pyrochlore La2Hf2O7 [Fd-3m], Mg on La's site by r2SCAN with HSE06 band edges => transition level above valence band (0/-1) 0.88 eV, transition level below conduction band (0/-1) 5.11 eV
sinoite (disilicon dinitride oxide), carbon-boron pair (CN–BSi) by HSE06 hybrid DFT (remark: B_Si–C_N(+2) has rearranged away from the named sites; the host may rearrange around B_Si–C_N(+2); B_Si–C_N can rearrange into a lower defect) => transition level above valence band (+2/0) 1.04 eV, transition level below conduction band (+2/0) 5.57 eV
antifluorite dimagnesium carbide, copper substitutional on magnesium (CuMg), in the growth that favours it most by r2SCAN with HSE06 band edges (remark: further charges may be stable) => formation energy with Fermi level in mid gap 1.84 eV
Ca₂PtO₄ [Pbam], (100) surface plane, O termination above O and Ca, from the bulk band edges by r2SCAN meta-GGA => ionization potential 4.87 eV
SmOs₄B₄ [P4₂/n], (110) surface plane, a half layer of Sm termination above B by r2SCAN meta-GGA => tensile surface stress averaged over directions 0.3 N/m
ferroelectric orthorhombic hafnium oxide, vacancy-titanium pair (VHf–TiHf) by HSE06 hybrid DFT (remark: Ti_Hf–v_Hf(-6) may not be converged; Ti_Hf–v_Hf can rearrange into a lower defect; shallow levels aren't counted) => lowest stable charge -6 e
Ag₂Ni₂AsO₆ [C2/m] by r2SCAN meta-GGA => nearest neighbours (As–O) 1.80 Å, nearest neighbours (Ni–O) 1.96 Å, nearest neighbours (Ag–O) 2.10 Å
Zn₃TeS₂ [Cc], tellurium-on-zinc antisite defect (TeZn), site 4a at 0.04 0.4 0.03 by HSE06 hybrid DFT => transition level above valence band (-1/-2) 1.91 eV, transition level below conduction band (-1/-2) 0.66 eV
ordered Ta₀.₅Nb₀.₅Mn [P4/mmm], (100) surface plane, a half layer of Mn termination above TaNb by r2SCAN meta-GGA => tensile surface stress averaged over directions 2.4 N/m
Ti₃V₂O₉ [C2/c], (20-1) surface plane, O termination above Ti, O, O, O, Ti, O, V₂O, O, Ti, O, O, O, Ti, O, O and O and, on the other side, O termination above TiO, O and V₂O by r2SCAN+U => mean surface energy 1.33 J/m², filled surface states above valence top 0.24 eV, mean tensile surface stress averaged over directions 0.7 N/m
β-SbO2 [C2/c], S on O's site, site 8f at 0.19 0.45 0.68 by r2SCAN with HSE06 band edges => transition level above valence band (+4/+3) 0.19 eV, transition level below conduction band (+4/+3) 3.32 eV, transition level above valence band (+3/+2) 0.30 eV, transition level below conduction band (+3/+2) 3.21 eV, transition level above valence band (+1/0) 1.00 eV, transition level below conduction band (+1/0) 2.51 eV
boron thiophosphate (BPS₄) [I222] by r2SCAN+rVV10 => energy above hull 12 meV/atom, cohesive energy 4.05 eV/atom, density 2.17 g/cm³ [observed: density 2.12 g/cm³ (α, orthorhombic, calculated from measured lattice parameters, X-ray)]
ordered CdTe₀.₂₅Se₀.₇₅ [R3m], (10-116) surface plane, Cd₄TeSe₃ termination above Cd₄TeSe₃ by r2SCAN+rVV10 => mean surface energy 0.43 J/m², mean tensile surface stress averaged over directions 0.3 N/m
scandium aluminate perovskite [Pnma] by r2SCAN meta-GGA => energy above hull 15 meV/atom, cohesive energy 6.80 eV/atom, density 4.29 g/cm³ [observed: density 4.28 g/cm³ (perovskite)]
rock-salt tantalum carbide, migration of the In_Ta–V_Ta pair by r2SCAN meta-GGA => migration barrier (in all three dimensions) 5.28 eV, top of the highest hop in which the guest moves 1.61 eV
BeZnSi₂P₄ [I-4], (001) surface plane, a half layer of ZnSi termination above 2 P, from the bulk band edges by r2SCAN meta-GGA => ionization potential 4.94 eV
Co₃CrO₈ [C2/m] by r2SCAN+U+rVV10 => exfoliation energy 22.5 meV/Å², exfoliation energy 52 meV/atom, layer ionisation energy 8.26 eV, layer electron affinity 7.61 eV
HfZr₂Se₆ [P-31m] by r2SCAN+rVV10 => exfoliation energy 18.9 meV/Å², exfoliation energy 78 meV/atom, layer ionisation energy 5.95 eV
Na3As-type lithium phosphide, sulfur substitutional on phosphorus (SP) by r2SCAN with HSE06 band edges => transition level above valence band (+1/0) 1.27 eV, transition level below conduction band (+1/0) 0.04 eV
wurtzite-stannite Cu₂CdSiS₄, copper-on-cadmium antisite defect (CuCd), in the growth that favours it most by r2SCAN with HSE06 band edges => formation energy with Fermi level in mid gap -0.09 eV
Na₃Ca₃AlP₄ [P6₃mc], (10-10) surface plane, Ca termination above 2 Na by r2SCAN meta-GGA => outer atoms move out from slab middle (Ca) -0.27 Å
4H-silicon carbide [P6₃mc], nitrogen-fluorine pair (NC–FC) by r2SCAN meta-GGA => metastable transition level above valence band (+3/+2) 0.14 eV, metastable transition level above valence band (+2/+1) 2.02 eV, metastable transition level above valence band (+1/0) 1.56 eV
TiN [Fm-3m], As migration by the vacancy mechanism, rock-salt, on N's site, paired with a vacancy of N by r2SCAN meta-GGA => migration barrier (in all three dimensions) 3.55 eV, top of the highest hop in which the guest moves 3.29 eV
Mg₂CdSe₃ [Cc], lithium substitutional on magnesium (LiMg), site 4a at 0 0.08 0, in the growth that favours it most by r2SCAN+rVV10 with HSE06 band edges => formation energy with Fermi level in mid gap 0.37 eV